Simulation summary

With LDA, we obtain for Zn9Hg9P2S16 (space group Cm, No. 8) (close pair) (remark: doubtful: it includes the strain energy of another functional's geometry) a binding energy Eb of the defect pair (negative for attraction) of 0.258 eV.